monoclinic HfO2 [P21/c], Ta_i defect
functional: HSE
remark: a lower state may be missing; spin-orbit coupling matters here, and is left out; less sure for a partly filled d or f shell; an unsure finite-size correction; the host's gap may be too narrow; this method missed its lab check
(+5/+4) level relative to the valence band maximum: 2.24 eV
(+5/+4) level's depth below the conduction band minimum: 3.44 eV